According to r²SCAN+rVV10, a (001) slab of Zn₂Sn₂Sb₃P (C2, No. 5) (Sb-terminated, with Zn beneath and, on the other side, Zn-terminated, with Sb beneath) has a mean surface energy of 0.70 J/m² and a mean tensile surface stress averaged over directions of 1.4 N/m. At the r2SCAN level, a (100) slab of Ag₃FeF₈ (P1, No. 1) (terminated by 4 F, with Ag₂Fe beneath, from the bulk band edges) shows an electron affinity of 8.2 eV.